Computed values

Calculations on half-Heusler RhThSb with DFT-r2SCAN yield an enthalpy of formation of -1.18 eV atom⁻¹.
With DFT-r2SCAN, we obtain for TiZr6N6H2 (space group R3m, rhombohedral) an enthalpy of formation of -1.66 eV atom⁻¹.
With DFT-HSE06, we obtain for the thallium barium niobium oxide TlBa2NbO6 (space group Fm-3m, cubic) an enthalpy of formation of -2.40 eV atom⁻¹.
Calculations on the sodium palladium oxide Na4Pd2O (space group Pmma, orthorhombic) with DFT-r2SCAN yield an enthalpy of formation of -0.49 eV atom⁻¹.
With DFT-r2SCAN, we obtain for the thallium indium fluoride TlInF6 (space group P1, triclinic) an enthalpy of formation of -2.38 eV atom⁻¹.
Calculations on CaBrF (space group R-3m) with r²SCAN+rVV10 yield an enthalpy of formation of -3.25 eV atom⁻¹.
Calculations on Zn2GeP2Te (space group I-4m2, tetragonal) with r²SCAN+rVV10 yield an enthalpy of formation of -0.30 eV atom⁻¹.
With r²SCAN+rVV10, we obtain for GaCd2SbS2 (space group Cmc21, orthorhombic) an enthalpy of formation of -0.55 eV atom⁻¹.
With DFT-r2SCAN, we obtain for the yttrium zirconium oxide YZr9O20 (space group P1, triclinic) an enthalpy of formation of -3.64 eV atom⁻¹.
With r²SCAN+rVV10, we obtain for Ca3GeTe4 (space group R3m, rhombohedral) an enthalpy of formation of -1.44 eV atom⁻¹.
With r²SCAN+rVV10, we obtain for CdAgSbSe4 (space group I-4, tetragonal) an enthalpy of formation of -0.29 eV atom⁻¹.
With DFT-PBEsol, we obtain for NiAs-type MgTe an enthalpy of formation of -0.84 eV atom⁻¹. Experiment gives MgTe (phase not stated) a formation enthalpy of -50 kcal/mol (298 K).
With DFT-r2SCAN, we obtain for the aluminum hafnium tantalum oxide AlHfTaO6 (space group P21/c, monoclinic) an enthalpy of formation of -3.36 eV atom⁻¹.
Calculations on Cd3Li2GeTe3SeS2 (space group P1, triclinic) with r²SCAN+rVV10 yield an enthalpy of formation of -0.72 eV atom⁻¹.
With DFT-r2SCAN, we obtain for Sc5Y10TlK14S30 (space group C2, monoclinic) an enthalpy of formation of -2.10 eV atom⁻¹.
With DFT-r2SCAN, we obtain for ordered Cd0.5Zn0.5P2 (space group Pc, monoclinic) an enthalpy of formation of -0.25 eV atom⁻¹.